crystal & symmetry & system & theory & result \\
\hline
Sr$_{2}$Pd$_{3}$CuBi$_{4}$ & P-4m2, No. 115 & under uniaxial strain of -0.8% in the [100] direction & HSE & calculated VBM–CBM gap 0.00 eV \\
Rb$_{2}$HgSnSe$_{4}$ & I-42m, No. 121 & - & HSE & conduction-band effective mass 0.25 m0 \\